DFT results

rhombohedral InGaSeTe [R3m], two-dimensional crystal, thickness 1 layer
functional: r2SCAN+D3(BJ)
remark: doubtful
ionization energy: 5.6 eV